1. CuMn2Sn2 (space group P2/c), Sb substituting for Sn (6-fold site), 1 in 12: PET-OMat-S (machine-learned potential) energy of substitution -0.03 eV
2. CoMgNa2F6 (space group R3): HSE06 density 3.390 g/cm³, average distance from each atom to its closest neighbor 2.050 Å, cell parameter a 5.470 Å, lattice constant c 13.79 Å, mean nearest-neighbour (NN) distance of sodium for a coordination number of 3 2.272 Å
3. Ga2IrZr (space group Cmcm), neutral interstitial B atom, simulation box of 32 atoms: r²SCAN maximum host-atom displacement Δr_max 0.457 Å
4. AlY3N (space group Cmcm): HSE06 near-Fermi-level density of states (DOS, window half-width ≈ 0.4 eV) 0.532 states/eV per atom
5. CsAuF6 (space group R-3m), (11-20) surface, 16.1 Å film: HSE06 average distance from each atom to its closest neighbor 2.053 Å, slab thickness between the outermost nuclei 14.88 Å, minimum atomic pair distance r_min 1.888 Å
6. Ni2CoFe2Mn (space group P4mm), (110) slab, film 3.5 angstroms in thickness: GGA-PBEsol WF 4.69 eV
7. Al3AgAs2Te2 (space group P-4m2), substitutional Cd on the Ag site, 1/4 substitution: HSE06 theoretical widest DOS gap near the Fermi level EF 1.539 eV, theoretical energy separation between the highest filled and lowest empty states 0.000 eV
8. Ni4Pt4FeMn2 (space group Immm): r²SCAN magnetic moment per atom 1.38 μB/atom
9. InSc2N3 (space group C2/c), neutral In-on-Sc antisite (site 2 of 2), simulation box of 36 atoms: r2SCANh theoretical widest DOS gap near the Fermi level EF 2.647 eV, theoretical energy separation between the highest filled and lowest empty states 2.647 eV
10. Cr3V4 (space group Cm), (010) slab, film 4.3 angstroms in thickness: HSE06 theoretical VBM–CBM gap 0.00 eV
11. AlInS3 (space group P63/mmc), neutral native In interstitial, simulation box of 30 atoms: revTPSS (remark: doubtful) net μ_spin per cell 0.010 Bohr magnetons, maximum spin magnetic moment on a single atom 0.000 Bohr magnetons
12. Pt6Zn3MgSi2 (space group R3m): LDA (remark: doubtful: it includes the strain energy of another functional's geometry) mixing enthalpy with respect to R-3m Mg2Pt3Si and R-3m Zn2Pt3Si -6.505 meV atom⁻¹
13. Al5P3AsSb (space group R3m), (11-20) surface, 8.0 Å film: GGA-PBEsol E_vac − E_VBM 5.23 eV
14. AlZn2Mg2 (space group P4/mbm), (100) slab, film 13.2 angstroms in thickness: N12 surface energy γ 1.17 J/m²
15. Al2Th2C3 (space group Pnnm), (010) slab, film 5.8 angstroms in thickness: optPBE-vdW electron affinity (EA) 3.30 eV
16. SnCu3 (space group P63/mmc), substitutional Hf on the Cu site, 1/18 substitution: optB88-vdW near-Fermi-level density of states (DOS, window half-width ≈ 0.4 eV) 0.289 states/eV per atom